Computed values

compound & symmetry & theory & shear modulus [GPa] & Young's modulus (Y) [GPa] \\
\hline
AgLiS$_{3}$Si & No. 14 & r²SCAN+rVV10 & 13 & 36 \\
Ag$_{3}$KMg$_{4}$O$_{16}$P$_{4}$ & No. 173 & r2SCAN & 21 & 56 \\
Er$_{2}$Se$_{4}$Sr & No. 62 & r²SCAN+rVV10 & 32 & 81 \\
Ag$_{5}$Nb$_{8}$O$_{24}$ & No. 16 & r2SCAN & 61 & 161 \\
CdPtZr$_{6}$ & No. 210 & r2SCAN & 48 & 127 \\
AlCuGeP$_{4}$Si & No. 7 & r2SCAN & 59 & 147 \\
type-I clathrate Ag$_{3}$Ba$_{4}$Si$_{20}$ & - & r2SCAN & 39 & 99 \\
Zr5Pd5Cu2Au8 & P2/c & r2SCAN & 53 & 144 \\
HfTa2O3(PO4)2F2 & P21 & r²SCAN+rVV10 & 52 & 117 \\
SrB2C2 & I4/mcm & r2SCAN & 97 & 235 \\
AgMoO$_{8}$TeV & No. 2 & r2SCAN & 13 & 34 \\
CaO$_{8}$P$_{2}$Th & No. 62 & r2SCAN & 44 & 115 \\